Computed values

Compound & Symmetry & Theory & Imaginary part of the interband dielectric function at 0.5 eV & Imaginary part of the interband dielectric function at 0.75 eV & Imaginary part of the interband dielectric function at 1 eV & Imaginary part of the interband dielectric function at 1.25 eV & Imaginary part of the interband dielectric function at 1.5 eV & Imaginary part of the interband dielectric function at 2 eV \\
\hline
ZrNbPd$_{14}$ & P4/mmm, tetragonal & r2SCAN meta-GGA & 66 & 47 & 32 & 28 & 38 & 31 \\